atomistic model 2 of SiO2 on the basal planes of 4H-SiC, Si atom (bonded to 4 C at 1.78 to 1.94 Å; 1.8 Å from the defect's centre; 1.3 Å into the 4H-SiC from the interface at the C face (000-1) of 4H-SiC) at a C dangling bond (backed by three Si) (charge -1; 0.8 Å into the 4H-SiC from the interface at the C face (000-1) of 4H-SiC) in a stack
functional: HSE06 ΔSCF
remark: atoms' shifts narrowly missed their lab check; one small model of the interface; the frozen core made Si's shifts 12% too large in test molecules
Si 2p binding energy shift with respect to the average in the interior of defect-free 4H-SiC: -1.02 eV

SiO2/Si(001) (model 2), Si atom (bonded to 1 O at 1.61 Å, 1 Cl at 2.26 Å and 2 Si at 2.39 to 2.40 Å; bonded to the added Cl; 1.5 Å into the Si from the interface) at a regular Si-Si bond with added Cl (charge +1; 1.5 Å into the Si from the interface) in a stack
functional: PBEsol ΔSCF on HSE06 geometries
remark: atoms' shifts narrowly missed their lab check; one small model of the interface; the named bond stays whole, and another breaks; the frozen core made Si's shifts 12% too large in test molecules
silicon 2p core-electron binding energy relative to its average inside the Si with the defect absent: 2.17 eV
initial-state component of the Si 2p binding-energy shift, referenced to the average peak position inside the pristine silicon: 1.79 eV
Si 2p XPS shift, screening part (ref. average peak position inside defect-free silicon): 0.38 eV

c-silicon, substitutional Ta, charge +1, atom: Si with 4 Si at 2.36 to 2.43 Å and 1 Ta at 3.16 Å, 3.2 Å from the defect
functional: HSE06 ΔSCF on r2SCAN geometries
remark: such values missed their lab check; one k-point can split like atoms by about 0.3 eV; the frozen core may make Si's shifts 10 to 20% too large
ΔE_B(Si 2p) relative to the perfect crystal: 0.48 eV

SiO2 film on a relaxed Si0.75Ge0.25(001) substrate, Si atom (bonded to 1 O at 1.68 Å, 2 Ge at 2.38 to 2.41 Å and 1 Si at 2.42 Å; 1.3 Å into the Si0.75Ge0.25 from the interface) in a stack
functional: HSE06 ΔSCF
remark: atoms' shifts narrowly missed their lab check; one small model of the interface; the alloy is an ordered stand-in; the frozen core made Si's shifts 12% too large in test molecules
E_B − ⟨E_B⟩ for Si 2p (average taken inside the Si0.75Ge0.25): 0.90 eV

4H-silicon carbide, C monovacancy, 4H polytype, charge -2, on the C site with 4 Si at 1.89 Å, atom: Si with 3 C at 1.90 to 1.97 Å and 1 Si at 2.46 Å, 1.9 Å from the defect
functional: PBEsol ΔSCF on r2SCAN geometries
remark: such values missed their lab check; the frozen core may make Si's shifts 10 to 20% too large
Si 2p binding energy shift with respect to the corresponding site in the pristine bulk: -1.59 eV
Si 2p binding energy minus its site-averaged value in the defect-free lattice: -1.57 eV